{"formula": "HfO2 (polar orthorhombic, No. 29) doped with Y on 3.12% of cation sites and H on 1.56% of anion sites", "case": "zero external stress, one special quasi-random Hf31YO63H cell, domain-wall-free switching with interchange of the spacer and polar layers", "xc": "LDA", "remark": "not checked against measurements", "energy of the reversed state relative to the start, with the dopants left in place [meV per formula unit]": 11.4, "spontaneous polarization (half the charge switched along c) [μC/cm²]": 55.4}